Formula & Space group & Functional & ΔE$_f$ [eV/atom] \\
\hline
rhombohedral Sc$_8$GeSe$_4$S$_3$ & R$\bar{3}$m & r²SCAN & -1.85 \\
hexagonal IrV$_3$Nb$_2$ & P6$_3$/mmc & r²SCAN & -0.37 \\